First-principles data

Crystal	Space group	Case	Functional	Remark	Result
3C-SiC	F4̄3m, no. 216	Cu_C, charge +2, 1 unpaired electron, no free-carrier scattering	HSE06 (partly with r2SCAN force constants) + T-matrix and Boltzmann transport	the same calculation in r2SCAN missed its lab check on dopants that give free carriers; the defect's scattering is probably a little low; leaves out scattering by the defect's spin or reorientation; may not be converged in the phonon mesh; rough, as it's largely extrapolated to long waves; rough, as its electronic state depends on the k-points	κ_L at room temperature with 1 × 10²¹ defects/cm³ 42.1 W/m-K
BN	F-43m	interstitial Cr, neutral	r2SCAN + T-matrix and Boltzmann transport	this method missed its lab check; may not be converged in the phonon mesh; rough, as an atom is too loosely held to be harmonic	κ_L at room temperature with 1 × 10¹⁷ defects/cm³ 806 W/m-K; lattice thermal conductivity κ_L (300 K, 1e18 defects/cm³) 758 W/m-K; phononic thermal conductivity at room temperature with 1 × 10¹⁹ defects per cubic centimetre 513 W/m-K; lattice thermal conductivity at room temperature for a defect concentration of 1 × 10²⁰ cm⁻³ 155 W/m-K
rhombohedral ZnInGaO₄	R3m, no. 160	Mg_Ga, ordered model, charge -1, no free-carrier scattering, 1e20 defects/cm³	PBEsol (partly with r2SCAN force constants) + T-matrix and Boltzmann transport	the same calculation in r2SCAN missed its lab check on dopants that give free carriers; the defect's scattering is probably a little low; the real, disordered material conducts heat much less well	c-axis lattice thermal conductivity κ_L at room temperature 16.3 W/m-K
wurtzite BeO	P63mc	interstitial B, charge +3, no free-carrier scattering, 1e20 defects/cm³, averaged over directions	r2SCAN + T-matrix and Boltzmann transport	this method missed its lab check on dopants that give free carriers; the defect's scattering is probably a little low	phonon thermal conductivity at room temperature including only the defect's force-constant perturbation and not its mass 145 W/m-K
wurtzite ZnO	-	Pt_Zn, neutral, 2 unpaired electrons, Pt relaxed off the site, 1e20 defects/cm³	r2SCAN + T-matrix and Boltzmann transport	this method missed its lab check; leaves out scattering by the defect's spin or reorientation; rough, as an atom is too loosely held to be harmonic	in-plane (⊥ c) lattice thermal conductivity at room temperature 22.3 W/m-K; c-axis lattice thermal conductivity κ_L at room temperature 24.6 W/m-K
zincblende AlSb	-	Mgᵢ, charge +2, no free-carrier scattering, 1e20 defects/cm³	PBEsol (partly with r2SCAN force constants) + T-matrix and Boltzmann transport	the same calculation in r2SCAN missed its lab check on dopants that give free carriers; the defect's scattering is probably a little low	phonon thermal conductivity at room temperature including only the defect's force-constant perturbation and not its mass 29.9 W/m-K
C	Fd-3m	Zn on C's site, neutral, 2 unpaired electrons	HSE06 (partly with r2SCAN force constants) + T-matrix and Boltzmann transport	the same calculation in r2SCAN missed its lab check; leaves out scattering by the defect's spin or reorientation; rough, as its spin state depends on the k-points	κ_L at room temperature with 1 × 10¹⁷ defects/cm³ 2550 W/m-K; lattice thermal conductivity κ_L (300 K, 1e18 defects/cm³) 2200 W/m-K; phononic thermal conductivity at room temperature with 1 × 10¹⁹ defects per cubic centimetre 1240 W/m-K; lattice thermal conductivity at room temperature for a defect concentration of 1 × 10²⁰ cm⁻³ 359 W/m-K
zincblende BP	-	Taᵢ, charge +1, no free-carrier scattering	HSE06 (partly with r2SCAN force constants) + T-matrix and Boltzmann transport	the same calculation in r2SCAN missed its lab check on dopants that give free carriers; from a small supercell, whose images affect the defect strongly	κ_L at room temperature with 1 × 10¹⁷ defects/cm³ 523 W/m-K; lattice thermal conductivity κ_L (300 K, 1e18 defects/cm³) 447 W/m-K; phononic thermal conductivity at room temperature with 1 × 10¹⁹ defects per cubic centimetre 248 W/m-K; lattice thermal conductivity at room temperature for a defect concentration of 1 × 10²⁰ cm⁻³ 78.0 W/m-K
wurtzite AlN	-	Co_Al, charge +1, 5 unpaired electrons, no free-carrier scattering, 1e20 defects/cm³, averaged over directions	r2SCAN + T-matrix and Boltzmann transport	this method missed its lab check on dopants that give free carriers; leaves out scattering by the defect's spin or reorientation	lattice thermal conductivity κ_L at room temperature in the mass-only approximation for defect scattering 219 W/m-K
alpha-Al₂O₃	R3̄c, no. 167	Zr_Al, neutral, 1 unpaired electron, 1e20 defects/cm³, averaged over directions	PBEsol (partly with r2SCAN force constants) + T-matrix and Boltzmann transport	the same calculation in r2SCAN missed its lab check; leaves out scattering by the defect's spin or reorientation; sensitive to a small gap between the defect's levels	κ_L (300 K, boundary MFP 20 nm) 10.2 W/m-K; κ_L (300 K, boundary MFP 100 nm) 15.1 W/m-K; κ_L (300 K, boundary MFP 1000 nm) 21.1 W/m-K
beta-Si₃N₄	-	Pb_Si, neutral, 1e20 defects/cm³, averaged over directions	r2SCAN + T-matrix and Boltzmann transport	this method missed its lab check; this method makes the pure crystal's conductivity far too high	lattice thermal conductivity κ_L at room temperature in the mass-only approximation for defect scattering 65.0 W/m-K; LTC at room temperature with the defect modelled solely by changes in interatomic force constants 98.2 W/m-K
tetragonal GeO₂	-	Bᵢ, charge +3, no free-carrier scattering, 1e20 defects/cm³, averaged over directions	HSE06 (partly with r2SCAN force constants) + T-matrix and Boltzmann transport	the same calculation in r2SCAN missed its lab check on dopants that give free carriers; the defect's scattering is probably a little low	phonon thermal conductivity at room temperature including only the defect's force-constant perturbation and not its mass 37.8 W/m-K
beta-Ga₂O₃	C2/m, no. 12	Gd_Ga, octahedral Ga site, neutral, 1e20 defects/cm³, averaged over directions	PBEsol (partly with r2SCAN force constants) + T-matrix and Boltzmann transport	the same calculation in r2SCAN missed its lab check	κ_L (300 K, boundary MFP 20 nm) 4.94 W/m-K; κ_L (300 K, boundary MFP 100 nm) 7.18 W/m-K; κ_L (300 K, boundary MFP 1000 nm) 10.1 W/m-K
zincblende AlAs	F4̄3m, no. 216	Ge_As, charge +1, 2 unpaired electrons, no free-carrier scattering, 1e20 defects/cm³	PBEsol (partly with r2SCAN force constants) + T-matrix and Boltzmann transport	the same calculation in r2SCAN missed its lab check on dopants that give free carriers; the defect's scattering is probably a little low; leaves out scattering by the defect's spin or reorientation; rough, as its electronic state depends on the k-points; sensitive to a small gap between the defect's levels	κ_L (300 K, boundary MFP 20 nm) 5.99 W/m-K; κ_L (300 K, boundary MFP 100 nm) 12.0 W/m-K; κ_L (300 K, boundary MFP 1000 nm) 21.9 W/m-K
zinc-blende GaSb	F-43m	Fe on Ga's site, charge -1, 4 unpaired electrons, no free-carrier scattering, 1e20 defects/cm³	r2SCAN + T-matrix and Boltzmann transport	this method missed its lab check on dopants that give free carriers; the defect's scattering is probably a little low; leaves out scattering by the defect's spin or reorientation	κ_L (300 K, boundary MFP 20 nm) 3.98 W/m-K; κ_L (300 K, boundary MFP 100 nm) 8.39 W/m-K; κ_L (300 K, boundary MFP 1000 nm) 15.9 W/m-K